DFT results

Compound, Symmetry, Functional, Theoretical band gap [eV]
InGaV2O8, P-1, M05-2X, 6.71